At the TASK on r²SCAN geometries level, β-phase Ga<sub>2</sub>O<sub>3</sub> (C2/m) doped on Ga sites to Sb/(Sb + Ga) = 2.5 at.% (9.5×10²⁰ Sb atoms/cm³) (neutral dopant in a periodic supercell, site coordinated by 6 O, undoped r2SCAN lattice parameters, C<sub>s</sub> site symmetry, without SOC) (remark: not checked against measurements) shows a theoretical mean energy of the Sb s level in the gap (above the valence band edge) of 2.62 eV, a theoretical bottom of the Sb s level in the gap (above the valence band edge) of 2.50 eV, a theoretical top of the Sb s level in the gap (above the valence band edge) of 2.65 eV, a filling of the Sb s level in the gap of 100 % and a share on Sb of the Sb s level in the gap of 36 %.